Q: What does PBEsol give for InGaF6 [R-3] (remark: doubtful)?
A: The hole mass (harmonic mean over directions) is 3.318 m_e.

Q: What does HISS give for Ag2TiN2 [P-3m1]?
A: The elastic constant C33 is 219.0 GPa, the elastic constant C44 is 42.74 GPa, the Poisson's ratio (Hill average) is 0.309, the longitudinal speed of sound in a polycrystal is 5.616 km/s, the transverse speed of sound in a polycrystal is 2.951 km/s and the elastic Debye temperature is 424.9 K.